Zr(TeO3)2 in P2_1/c | r2SCAN meta-GGA | ΔHf: -1.95 eV per atom
PrHSe in P6_3/mmc | r2SCAN meta-GGA | ΔHf: -1.67 eV per atom
BaSrSi4 in Pnma | HSEsol | ΔHf: -0.40 eV per atom
BaCd4Al12Se9S12 in Fmm2 | r2SCAN+rVV10 | ΔHf: -1.12 eV per atom
CuCr2O4 in I41/amd | r2SCAN+U | ΔHf: -1.92 eV per atom [expt.: formation enthalpy -1.9149 eV/atom (tetragonal, 298 K)]
Sr2Bi2Se5 in P-3m1 | r2SCAN+rVV10 | ΔHf: -1.27 eV per atom
Ca2Al6O11 in C2/m | r2SCAN meta-GGA | ΔHf: -3.30 eV per atom
AgCdI3 in R-3 | HSE06 hybrid DFT | ΔHf: -0.57 eV per atom
Zn(OH)F in Pnma | r2SCAN meta-GGA | ΔHf: -1.79 eV per atom
Hf2Bi in P4/nmm | r2SCAN meta-GGA | ΔHf: -0.12 eV per atom
La3N2 in Fddd | r2SCAN+rVV10 | ΔHf: -1.26 eV per atom
Sr7MgPt8F48 in R-3 | r2SCAN0 | ΔHf: -2.66 eV per atom
TbEr3Br6 in P2/m | r2SCAN+rVV10 | ΔHf: -1.71 eV per atom
orthorhombic NiGe | r2SCAN-L | ΔHf: -0.24 eV per atom
LaGaC6 in C2/m, NM calculation | r2SCAN+D4 | ΔHf: -0.23 eV per atom
Mn2Fe2GeAs in Pmma | r2SCAN meta-GGA | ΔHf: -0.22 eV per atom